Formula	Symmetry	Case	Functional	Remark	Result	measured
CuPt-ordered Ga2PAs (11-20) surface	-	t_film = 4.0 Å	WC	-	EA 3.70 eV	-
tetrataenite (NiFe)	-	(101) surface plane, t_film = 12.3 Å	PBEsol	doubtful: it includes the strain energy of another functional's geometry	surface energy per unit area 2.77 J m-2	-
orthorhombic Ni2GeSi	Pmm2	neutral interstitial hydrogen, 32-site supercell, all Δμ = 0 relative to the elemental phases	r2SCAN	doubtful: it includes the strain energy of another functional's geometry	E_f 0.54 eV	-
hexagonal Mn3Ga (0001) surface	-	t_film = 4.2 Å	PBEsol	doubtful	work function Φ 4.92 eV	-
SnSiC2	P3m1	neutral C vacancy (site 1 of 6), 36-atom cell	PBE	doubtful: the moment doesn't fit the electron count, so bands are partly filled on this k-mesh	total spin magnetic moment of the cell 1.621 μB; largest local spin magnetic moment μ_spin 0.170 μB	-
rhombohedral Ga5PAs4	R3m	-	PET-OMAD-S+D3(BJ) (machine-learned potential)	-	lowest zone-center optical phonon frequency (negative if imaginary) 40.88 cm^-1	-
hexagonal ThAl3	P63/mmc	-	PBEsol	-	enthalpy of formation -0.39 eV atom⁻¹	formation enthalpy -26.7 kcal/mol (298 K)
KBr	Pm-3m	Te substituting for Br, 1 in 16	r2SCAN	-	total spin magnetic moment of the cell 0.999 μB; largest local spin magnetic moment μ_spin 0.414 μB	-